1. an extra Mo atom in amorphous HfSiO4, charge 0, mean over cells: r2SCAN (remark: a learned potential made the glass; an electronic state is unsure; charge or spin leaves the guest in some cells) strain energy of the glass at the transition state of migration 1.78 eV